Calculated properties

NiAl15Sn8O32 in P1, #1
functional: r2SCAN
shear modulus: 33 GPa
Young's modulus: 85 GPa

silver zirconium phosphate in R-3c, #167
functional: r2SCAN+rVV10
net moment: 0.00 μB/atom

Ag2CdSnTe2Se2 in Fmm2, #42
functional: r2SCAN+rVV10
energy of formation: -0.29 eV/atom

pyrite-type ZnSe2 in Pa-3, neutral Zn vacancy
functional: r2SCAN+rVV10
change of the net moment by a vacancy: 0.00 μB

Er2CuAl in P4/mmm, #123
functional: r2SCAN
shear modulus: 43 GPa
Young's modulus: 108 GPa

Co2Al3 in P-3m1, #164
functional: r2SCAN
density: 4.93 g/cm³
energy above competing phases: 127 meV/atom
cohesive energy: 4.40 eV/atom
states at Fermi level: 0.69 per eV per atom

MnCo7 in P-6m2, #187, (0001) facet
functional: r2SCAN
remark: on the MnCo3 side of (0001), C next to Co, O to Co and Mn
energy of CO2's fragments side by side in r2SCAN: -1.17 eV

BaPbSi2O6 in Cmcm
functional: r2SCAN
theoretical least direct gap: 4.60 eV